CuPtHfSi<sub>2</sub> in I-4m2 by rev-vdW-DF2 => formation energy from the elements -0.61 eV/atom
SrAlGaSe4 in Ama2 by DFT-HSE06 (remark: doubtful: it includes the strain energy of another functional's geometry) => formation energy from the elements -1.32 eV/atom